| formula | space group | system | theory | work function [eV] |
|---|---|---|---|---|
| In3GaTe4 | P-1 | (010) surface, 20.9 Å film | DFT (r2SCAN) | 4.22 |
| NiTe | - | (10-10) film, about 10 Å thick, with S for the outermost Te | DFT-PBE | 5.17 |
| Cu3Sn | Pmmn | (100) surface, 8.7 Å film | DFT-PBE | 4.56 |
| V2NbTa2C5 | Immm, no. 71 | (010) surface plane, 8.8 Å thick film | rev-vdW-DF2 | 4.20 |